Computed values

Task: estimate the PBE result for Ba2ZrPbO6 (barium zirconium lead oxide) [P4/mmm].
Answer: calculated band gap 0.43 eV

Q: What does HSE06@PBE give for Mg2ZnO3 (magnesium zinc oxide) [I4/mmm] (+1.5% shear strain between [001] and [110])?
A: The calculated band gap is 4.32 eV.

Task: estimate the PBE0 result for HfTiO4 (hafnium titanium oxide) [I-4m2] (at 20 GPa).
Answer: calculated band gap 4.54 eV
Measurements on HfTiO4 (orthorhombic, Pbcn) find an optical gap of 3.42 eV (film, as deposited, indirect allowed transition, XPS Hf:Ti 0.48:0.52, optical absorption).

Q: What does HSE06 give for In6Al2P7As [P3m1]?
A: The calculated band gap is 1.80 eV.

Task: estimate the PBE result for BaCdBiF [P4/nmm].
Answer: calculated band gap 0.27 eV

Q: What does PBE give for KLaSn2O6 (potassium lanthanum tin oxide) [P4/mmm] (started as Cm)?
A: The calculated band gap is 1.59 eV.

Q: What does LDA give for HfSiO4 [Pmma]?
A: The calculated band gap is 4.53 eV.
As measured, HfSiO4 (amorphous) has a band gap of 6.0 eV.

Task: estimate the HSE06@PBE result for rhombohedral KNbO3 [R3m].
Answer: calculated band gap 4.27 eV

Task: estimate the GW (G0W0@PBE) result for cubic HfO2.
Answer: calculated band gap 5.35 eV
Experiment gives HfO2 (phase not stated) a band gap of 6.0 eV (gate dielectric).

Task: estimate the r2SCAN result for TiTaWN3 (titanium tantalum tungsten nitride) [Pm].
Answer: calculated band gap 0.00 eV

Q: What does HSE06 give for ScBN2 [P3m1] (on the lattice of AlBN2)?
A: The calculated band gap is 2.79 eV.

Q: What does HSE06 give for tetragonal PbTiO3?
A: The calculated band gap is 2.94 eV.